Computed values

DFT-r2SCAN predicts that a (10-10) slab of hexagonal TlMgY (P-62m, #189) (Tl termination above Y) has a work function of 3.93 eV.